We ran RPBE on Nb at the coincidence interface of Ru(0001) with O-terminated α-quartz SiO2(0001) (one solute atom per 0.82 nm², matched at 13:4 surface cells, rotated by 13.9°, SiO2 strained by -0.9% and -0.9%) (remark: not checked against measurements; an idealized interface, with no sites tried inside the SiO2; may depend strongly on the coverage) and found that its impurity segregation energy from substitutional solution in bulk ruthenium, energetically most favourable site (negative if bound) is -2.00 eV.

When the Ge atom at the [1-210]-axis symmetric tilt grain boundary on the (20-21) plane of hcp Ru (solute on the Ru site 2.2 Å away from the interface plane, boundary area of 0.72 nm² per solute atom) is calculated with r2SCAN (remark: this method missed its lab check), the E_seg relative to a substitutional site in bulk Ru (negative if bound) is -0.26 eV.

We ran PBEsol on Cl segregated to the coincidence interface between Ru(0001) and N-terminated TaN(0001) in the WC structure (1 solute per 1.01 nm², 16:13 surface unit cell match, twist angle 13.9°, TaN strain 2.2% and 2.2%) (remark: not checked against measurements; an idealized interface, with no sites tried inside the TaN) and found that its impurity segregation energy from substitutional solution in bulk ruthenium, energetically most favourable site (negative if bound) is -2.20 eV.

We ran r2SCAN on S impurity at the coincidence-matched Ru(0001)/Ta(110) (bcc) heterointerface (most open Ru lattice site, one substitutional solute per 0.76 nm² of interface, 6:5 surface-cell coincidence, 19.5° rotation between lattices, Ta strain 0.2% / -1.8%) (remark: not checked against measurements; an idealized interface, with no sites tried inside the Ta) and found that its E_seg relative to a substitutional site in bulk Ru (negative if bound) is -1.68 eV.